Ni2Co3Si10 (C2/m) by r²SCAN -> formation energy -0.4 eV atom⁻¹
NbVC2 (R-3m) by GGA-PBEsol -> density 7.021 g/cm³, mean nearest-neighbour distance 2.129 Å, unit-cell edge length a 3.051 Å, c lattice constant 14.77 Å, V-site bond length averaged over the 6 nearest neighbours 2.109 Å
FeLi2P2S6 (P312), (0001) biaxial strain, ε = +1.5% by r²SCAN+rVV10 -> largest atomic spin magnetic moment 3.484 Bohr magnetons
Pb5SSeTe3 (I4mm), -1.6% uniaxial strain along [001] by HSE -> theoretical band gap 0.9 eV
TiZr5N6 (P-3m1) by SevenNet-l3i5 (machine-learned potential) -> cell volume per atom 12 Å³/atom
Pd4GeSi3 (Pm) by MACE-MPA-0 (machine-learned potential) -> lowest zone-center optical phonon frequency (negative if imaginary) 78.57 1/cm
AlFe2O4 spinel (Fd-3m) by PET-OMat-S (machine-learned potential) -> cell volume per atom 10 Å³/atom
SiTe3S (Cm), cell parameters taken from GeTe3S by r²SCAN (remark: doubtful: the gap is so narrow that the bands may be crossed or inverted) -> theoretical direct gap Eg,dir 0.221 eV